Calculated properties

a-SiBCN (8 at.% H, Si₂₈B₂₄N₅₄C₈H₁₀ supercell), reaction B-N + HF → B-F + H-N of one molecule with one B-N bond, at one 1.45 Å bond picked for a low transition state and for a low product, with the attacked B bonded to 3 N, and the leaving N to 1 H and 2 B at angles of 104° and 118° to the bond; rev-vdW-DF2 on r²SCAN+rVV10 geometries (remark: not checked against measurements; the glass is a bond-switching model; this glass's gap and easiest reactions may be those of defects); reactant complex energy with respect to the isolated molecule and the empty glass -0.66 eV
vitreous Al₂SiO₅, reaction Al-O + H2O → Al-OH + H-O of one molecule with one Al-O bond, at one 1.7 Å bond picked for a low transition state and for a low product, with the attacked Al bonded to 4 O, and the leaving O to 2 Al at an angle of 126° to the bond; r²SCAN on r²SCAN+rVV10 geometries (remark: not checked against measurements; a learned potential made the glass; other bonds change too; the search is unsure in glasses with a metal); reactant complex energy with respect to the isolated molecule and the empty glass -1.00 eV
silicon-rich amorphous SiN:H containing 13 at.% hydrogen (modeled as Si₅₂N₅₆H₁₆), reaction Si-N + H2O → Si-OH + H-N of one molecule with one Si-N bond, at one 1.78 Å bond picked for a low transition state, with the attacked Si bonded to 3 N and 1 Si, and the leaving N to 3 Si at angles of 103° and 113° to the bond; rev-vdW-DF2 on r²SCAN+rVV10 geometries (remark: not checked against measurements; the glass is a bond-switching model); reactant complex energy with respect to the isolated molecule and the empty glass -0.54 eV
hydrogenated amorphous silicon nitride (SiN:H) with 20% H (modelled as Si44N62H26), reaction Si-N + H2 → Si-H + H-N of one molecule with one Si-N bond, at one 1.71 Å bond picked as typical, with the attacked Si bonded to 4 N, and the leaving N to 3 Si at angles of 117° and 126° to the bond; r²SCAN on r²SCAN+rVV10 geometries (remark: not checked against measurements; the glass is a bond-switching model); reactant complex energy with respect to the isolated molecule and the empty glass 0.20 eV
non-crystalline SiC hydrogenated to 42 at.% H (cell formula Si₄₀C₄₄H₆₀), reaction Si-H + HF → Si-F + H2 of one molecule with one Si-H bond, at one 1.48 Å bond picked as typical, with the attacked Si bonded to 1 H and 3 C, and the leaving H to 1 Si; rev-vdW-DF2 on r²SCAN+rVV10 geometries (remark: not checked against measurements; the glass is a bond-switching model); reactant complex energy with respect to the isolated molecule and the empty glass -0.30 eV
borophosphosilicate glass (Si₂₈B₆P₄O₇₅, B:P:Si = 3:2:14), reaction P=O + H2O → P(OH)-OH of one molecule with one P=O bond, at one 1.45 Å bond picked as typical, with the attacked P bonded to O at 1.45, O at 1.56, O at 1.57 and O at 1.61 Å, and the double bond's O to 1 P; rev-vdW-DF2 on r²SCAN+rVV10 geometries (remark: not checked against measurements; the glass is a bond-switching model); reactant complex energy with respect to the isolated molecule and the empty glass -0.57 eV
fluorinated silica glass (SiOF) at 7 at.% F (simulated as Si₃₆F₈O₆₈), reaction Si-F + HCl → Si-Cl + HF of one molecule with one Si-F bond, at one 1.58 Å bond picked as typical, with the attacked Si bonded to F at 1.58, O at 1.60, O at 1.60 and O at 1.62 Å, and the leaving F to 1 Si; r²SCAN+rVV10 (remark: not checked against measurements; the glass is a bond-switching model); reactant complex energy with respect to the isolated molecule and the empty glass -0.44 eV
vitreous GeSe₂, reaction Se-Se + HF → Se-F + H-Se of one molecule with one Se-Se bond, at one 2.31 Å bond picked as typical, with the attacked Se bonded to 1 Se and 1 Ge, and the leaving Se to 1 Se and 1 Ge at an angle of 100° to the bond; r²SCAN on r²SCAN+rVV10 geometries (remark: not checked against measurements; a learned potential made the glass); reactant complex energy with respect to the isolated molecule and the empty glass -0.30 eV
organosilicate glass (SiCOH) with CH3/Si = 2/3 (Si₂₇C₁₈O₄₅H₅₄ model), reaction Si-CH3 + H2 → Si-H + CH4 of one molecule with one Si-CH3 bond, at one 1.83 Å bond picked for a low transition state, with the attacked Si bonded to 3 O and 1 C, and the leaving C to 3 H and 1 Si at angles of 110°, 111° and 113° to the bond; rev-vdW-DF2 on r²SCAN+rVV10 geometries (remark: not checked against measurements; the glass is a bond-switching model); reactant complex energy with respect to the isolated molecule and the empty glass -0.02 eV
a-SiOCN (11 at.% H, Si₄₀O₄₀N₁₈C₁₀H₁₄ supercell), reaction Si-N + HF → Si-F + H-N of one molecule with one Si-N bond, at one 1.73 Å bond picked for a low transition state, with the attacked Si bonded to 3 O and 1 N, and the leaving N to 1 H and 2 Si at angles of 116° and 116° to the bond; rev-vdW-DF2 on r²SCAN+rVV10 geometries (remark: not checked against measurements; the glass is a bond-switching model); reactant complex energy with respect to the isolated molecule and the empty glass -0.75 eV
phosphosilicate glass with one P to eight Si (modelled as Si32P4O74), reaction P=O + HF → P(F)-OH of one molecule with one P=O bond, at one 1.45 Å bond picked for a low transition state, with the attacked P bonded to 4 O, and the double bond's O to 1 P; rev-vdW-DF2 on r²SCAN+rVV10 geometries (remark: not checked against measurements; the glass is a bond-switching model); reactant complex energy with respect to the isolated molecule and the empty glass -0.50 eV
vitreous SrTiO₃, reaction Sr-O + H2O → Sr-OH + H-O of one molecule with one Sr-O bond, at one 2.65 Å bond picked as typical, with the attacked Sr bonded to 7 O, and the leaving O to 1 Ti and 3 Sr at angles of 101°, 116° and 125° to the bond; rev-vdW-DF2 on r²SCAN+rVV10 geometries (remark: not checked against measurements; a learned potential made the glass; other bonds change too; the search is unsure in glasses with a metal); reactant complex energy with respect to the isolated molecule and the empty glass 0.27 eV